{"compound": "trigonal Al2C2Hf3Ta", "space_group": "P3m1, #156", "method": "optB88-vdW", "volume [Å³/atom]": 16}
{"compound": "trigonal As2Li3Lu", "space_group": "P-3m1, #164", "method": "PET-MAD-S 1.6 (machine-learned potential)", "remark": "without LO-TO splitting", "highest zone-center phonon frequency [cm-1]": 448}
{"compound": "trigonal C3NbTaTi", "space_group": "P-3m1, #164", "method": "LDA", "formation energy [eV/atom]": -0.8}
{"compound": "monoclinic AsRuTe", "space_group": "P21/c, #14", "method": "GGA-PBEsol", "volume [Å³/atom]": 19}
{"compound": "trigonal Hf3S2Se3Te", "space_group": "P3m1, #156", "method": "r²SCAN+rVV10", "remark": "without LO-TO splitting", "highest zone-center phonon frequency [cm-1]": 303}
{"compound": "tetragonal Ag4Te4Ti", "space_group": "I-42m, #121", "system": "-3% isotropic strain within the (110) plane", "method": "r²SCAN+rVV10", "energy relative to the unstrained cell [meV/atom]": 12.03, "mean in-plane stress, positive in tension [GPa]": -2.309}
{"compound": "La2RhSe", "space_group": "P4/mmm", "method": "HSE", "density of states within about 0.2 eV of the Fermi level [states/eV per atom]": 0.546, "mean Fermi velocity [10⁵ m/s]": 5.175}
{"compound": "hexagonal BaNi", "space_group": "P63/mmc, #194", "method": "HSE", "formation energy [eV/atom]": 0.1}
{"compound": "rhombohedral MgSr4Te5", "space_group": "R-3m, #166", "method": "PET-OMAD-S (machine-learned potential)", "elastic constant C44 [GPa]": 27.85, "Poisson's ratio (Hill average)": 0.262, "longitudinal speed of sound in a polycrystal [km/s]": 3.591, "transverse speed of sound in a polycrystal [km/s]": 2.039, "elastic Debye temperature [K]": 208.9}
{"compound": "tetragonal BaCuGe2Si", "space_group": "I4mm, #107", "method": "GGA-PBEsol", "remark": "doubtful", "Drude plasma energy (along c) [eV]": 2.345, "resistivity times mean free path, ρλ (along c) [10⁻¹⁶ Ω m²]": 66.43}
{"compound": "tetragonal AgCRuSc2", "space_group": "P4/mmm, #123", "method": "GGA-PBEsol", "lowest optical phonon at the zone centre (negative if imaginary) [cm⁻¹]": 87.18}
{"compound": "chalcopyrite silver indium selenide", "system": "+1.5% isotropic strain within the (110) plane", "method": "r²SCAN", "theoretical smallest direct gap [eV]": 0.393, "experiment": "unstrained AgInSe2 (chalcopyrite, I-42d): band gap 1.2 eV (298 K)"}
{"compound": "rhombohedral Al5As4Bi3In2", "space_group": "R3m, #160", "system": "[1-100] axis strained uniaxially by -0.8%", "method": "GGA-PBEsol", "lowest optical phonon at the zone centre (negative if imaginary) [cm⁻¹]": 15.76}
{"compound": "monoclinic BrIO2Y2", "space_group": "C2/m, #12", "method": "rVV10", "volume [Å³/atom]": 23}
{"compound": "monoclinic Ca2Sb2O7 (calcium pyroantimonate)", "space_group": "C2/m, #12", "method": "SevenNet-0 (machine-learned potential)", "formation energy [eV/atom]": -2.1}
{"compound": "Zr3Au2Cd", "space_group": "P4/mmm", "system": "on the lattice of Zr3Au2In", "method": "GGA-PBEsol", "density of states within about 0.2 eV of the Fermi level [states/eV per atom]": 1.110, "Drude plasma energy (mean over directions) [eV]": 5.923, "Drude plasma energy (in the basal plane) [eV]": 6.336, "Drude plasma energy (along c) [eV]": 4.994, "resistivity times mean free path, ρλ (mean over directions) [10⁻¹⁶ Ω m²]": 7.391, "resistivity times mean free path, ρλ (in the basal plane) [10⁻¹⁶ Ω m²]": 6.307}